First-principles data

SnSi<sub>13</sub> (No. 44), gallium incorporated on the silicon sublattice (site 1 of 7), substitution level 1/26 by DFT-PBEsol → energy of substitution 0.55 eV
K<sub>2</sub>AgVSe<sub>4</sub>(100) (No. 70), 4.4 Å thin film by DFT-r2SCAN → magnetic moment 0.25 μB per atom
LaRh<sub>2</sub>Si<sub>2</sub>N (No. 139) by WC (remark: doubtful: it includes the strain energy of another functional's geometry) → formation energy -1.23 eV/atom
Ru2CoNi2Al3 (R3m), neutral Co vacancy, 32-atom cell by DFT-r2SCAN → average displacement of first-nearest-neighbor atoms away from the defect site -0.010 Å, largest atomic shift in the host crystal 0.021 Å
Li2AgMnCl6 (P1), neutral Cl vacancy (site 3 of 6), 30-atom cell, from the pure elements by DFT-PBEsol → E<sub>f</sub> 1.43 eV
La<sub>2</sub>BiSbO<sub>8</sub> (No. 5) by DFT-HSE06 → theoretical band-gap energy 2.97 eV
NbMnAs (P-62m), (10-10) surface, 5.6 Å film by HSE12s (remark: not the ground state; doubtful: it includes the strain energy of another functional's geometry) → E<sub>surf</sub> 1.28 J m-2
1T-HfTe2 (P-3m1), Sn substituting for Te, 1 in 18 by HSE06+D3(BJ) (remark: doubtful: it includes the strain energy of another functional's geometry) → energy of substitution 2.57 eV
In<sub>2</sub>Ga<sub>4</sub>PAs<sub>5</sub> (No. 156), germanium incorporated on the indium sublattice (next to 1 As and 3 P), substitution level 1/8 by DFT-r2SCAN (remark: doubtful) → energy of substitution 1.35 eV
Sc<sub>6</sub>As<sub>5</sub>Se (No. 12) by PET-MAD-S 1.6 (machine-learned potential) → lowest zone-center optical phonon frequency (negative if imaginary) 111.4 1/cm
YZrCo2 (P4/mmm) by DFT-PBEsol → lowest zone-center optical phonon frequency (negative if imaginary) 88.89 1/cm
Ti<sub>6</sub>Pb<sub>2</sub>O (No. 164), germanium incorporated on the lead sublattice, substitution level 1/6 by DFT-HSE06 (remark: doubtful: it includes the strain energy of another functional's geometry) → energy of substitution -1.08 eV
Ti<sub>4</sub>NbRu<sub>5</sub> (No. 123) by BLYP (remark: doubtful: it includes the strain energy of another functional's geometry) → formation energy -0.65 eV/atom
CaNi<sub>2</sub>F<sub>6</sub> (No. 12) by CHGNet 0.3.0+D3(BJ) (machine-learned potential) → atomic volume 12.8 Å³ per atom
Sc4Co (I4/m) by DFT (LDA) → lowest zone-center optical phonon frequency (negative if imaginary) 81.72 1/cm
NiAs-type aluminium arsenide (No. 194), lead incorporated on the aluminum sublattice, substitution level 1/18 by SCAN+rVV10 → near-Fermi-level density of states (DOS, window half-width ≈ 0.4 eV) 0.204 states/eV per atom
H<sub>8</sub>Mn<sub>4</sub>P<sub>4</sub>SO<sub>19</sub> (No. 1) by GW (G0W0@r2SCAN) (remark: not the ground state) → theoretical maximum bandgap in the neighbourhood of the Fermi energy 3.334 eV, theoretical ε(lowest unoccupied) − ε(highest occupied) 3.334 eV
SrLa<sub>3</sub>Rh<sub>8</sub> (No. 160) by DFT-PBEsol → near-Fermi-level density of states (DOS, window half-width ≈ 0.4 eV) 0.831 states/eV per atom
Fe<sub>2</sub>AlB<sub>2</sub> MAB phase, nickel incorporated on the iron sublattice, substitution level 1/10 by DFT-HSE06 (remark: doubtful) → energy of substitution -0.27 eV
Zr<sub>2</sub>WSi<sub>2</sub>(100) (No. 127), 6.7 Å thin film by DFT-r2SCAN → work function 3.88 eV
RhIr<sub>2</sub>Te<sub>6</sub>(110) (No. 12), 7.9 Å thin film by TASK → near-Fermi-level density of states (DOS, window half-width ≈ 0.2 eV) 0.552 states/eV per atom
AuCu<sub>3</sub>Al<sub>2</sub>(001) (No. 141), 23.0 Å thin film by HSE12s (remark: doubtful: it includes the strain energy of another functional's geometry) → E<sub>surf</sub> 1.56 J m-2
Zr2Pd2Ag2InAl (P-4m2) by DFT-HSE06 → near-Fermi-level density of states (DOS, window half-width ≈ 0.4 eV) 0.326 states/eV per atom
HfPdAu2 (Pmmn), (001) surface, 10.0 Å film by DFT-HSE06 → theoretical band-gap energy 0.00 eV